We ran HSE on triclinic Ge$_{4}$RuP$_{4}$ (P1, triclinic) (under biaxial strain of -1.5% in the (001) plane) and found that its lowest optical phonon at the zone centre (negative if imaginary) is 141.4 cm⁻¹.
We ran HSE06+D3(BJ) on monoclinic Cu$_{2}$SbNS$_{8}$ (C2, monoclinic) and found that its lowest optical phonon at the zone centre (negative if imaginary) is 41.60 cm⁻¹.
We ran HSE on tetragonal Hf$_{5}$Ni$_{3}$ (P4/mmm, tetragonal) and found that its lowest optical phonon at the zone centre (negative if imaginary) is 28.58 cm⁻¹.
When rock-salt GaTe (Fm-3m) (+2.25% biaxial strain in the (001) plane) is calculated with DFT-LDA, the lowest optical phonon at the zone centre (negative if imaginary) is 47.65 cm⁻¹.
When hexagonal Mo$_{3}$Rh$_{2}$Co (P-6m2, hexagonal) (2 GPa) is calculated with GGA-PBEsol, the lowest optical phonon at the zone centre (negative if imaginary) is 75.31 cm⁻¹.
We ran HSE06+D3(BJ) on CdI2-type HfSe$_{2}$ (-2.4% [11-20] uniaxial strain) and found that its lowest optical phonon at the zone centre (negative if imaginary) is 108.9 cm⁻¹.
When hexagonal ScInS$_{2}$ (P6$_{3}$/mmc, hexagonal) (biaxially strained by -4.5% in the (0001) plane, cell otherwise fixed) is calculated with N12, the lowest optical phonon at the zone centre (negative if imaginary) is 31.39 cm⁻¹.
We ran GGA-PBEsol on orthorhombic NbTa$_{2}$W$_{3}$ (Cmm2, orthorhombic) and found that its lowest optical phonon at the zone centre (negative if imaginary) is 57.02 cm⁻¹, its electron-phonon coupling constant λ is 0.512 and its electrons' mean free path at 300 K is 8.308 nm.
When monoclinic Sr$_{4}$PtPd (C2/m, monoclinic) (using the Ba$_{4}$PtPd cell parameters) is calculated with r²SCAN, the lowest optical phonon at the zone centre (negative if imaginary) is 43.24 cm⁻¹.
We ran PET-OMAD-S (machine-learned potential) on BaAgZn2Ga (Imm2) (at 3 GPa) and found that its lowest optical phonon at the zone centre (negative if imaginary) is 47.83 cm⁻¹.
When anti-CdI2-type Ti$_{2}$O (P-3m1, trigonal) is calculated with SevenNet-l3i5 (machine-learned potential), the lowest optical phonon at the zone centre (negative if imaginary) is 185.3 cm⁻¹.
When tetragonal Sc$_{2}$ZrZn (P4/mmm, tetragonal) is calculated with r²SCAN, the lowest optical phonon at the zone centre (negative if imaginary) is 123.9 cm⁻¹.
When cubic YAlF$_{6}$ (Fm-3m, cubic) is calculated with PET-MAD-S 1.6+D3(BJ) (machine-learned potential), the lowest optical phonon at the zone centre (negative if imaginary) is -27.16 cm⁻¹.
When Ni5Ag3 (Cmmm) is calculated with r²SCAN, the lowest optical phonon at the zone centre (negative if imaginary) is 71.20 cm⁻¹.
We ran GGA-PBEsol on Mn3Sn (Pm-3m) (remark: not the ground state) and found that its lowest optical phonon at the zone centre (negative if imaginary) is 151.3 cm⁻¹.
When Ca3TaN3 (Cmcm) is calculated with GGA-PBEsol, the lowest optical phonon at the zone centre (negative if imaginary) is 37.30 cm⁻¹, the mean lattice thermal conductivity at 300 K is 5.450 W/(m K) and the mean lattice thermal conductivity at 300 K with a single isotope of each element is 5.471 W/(m K).
We ran SevenNet-0 (machine-learned potential) on Lu2CrAuC (P4/mmm) (at 4 GPa) and found that its lowest optical phonon at the zone centre (negative if imaginary) is -101.1 cm⁻¹.
We ran PET-OMat-S (machine-learned potential) on hexagonal CaNiCuSi (P-6m2, hexagonal) and found that its lowest optical phonon at the zone centre (negative if imaginary) is 56.07 cm⁻¹.
When tetragonal AgCu$_{5}$ (P4/mmm, tetragonal) (+0.75% [110] uniaxial strain) is calculated with EAM (force field), the lowest optical phonon at the zone centre (negative if imaginary) is 77.19 cm⁻¹.
When InGa3P2Sb2 (R3m) is calculated with GGA-PBEsol, the lowest optical phonon at the zone centre (negative if imaginary) is 27.62 cm⁻¹.
We ran GGA-PBEsol on cubic MgGaBi (F-43m, cubic) and found that its lowest optical phonon at the zone centre (negative if imaginary) is 63.00 cm⁻¹.
When trigonal VW$_{3}$Se$_{7}$Te (P3m1, trigonal) is calculated with rVV10, the lowest optical phonon at the zone centre (negative if imaginary) is 13.84 cm⁻¹.
When orthorhombic ordered GaAs$_{0.25}$Sb$_{0.75}$ (Pmm2, orthorhombic) is calculated with r²SCAN, the lowest optical phonon at the zone centre (negative if imaginary) is 56.14 cm⁻¹.
We ran Stillinger-Weber (force field) on Cd6ZnSe7 (R3m) and found that its lowest optical phonon at the zone centre (negative if imaginary) is 27.95 cm⁻¹.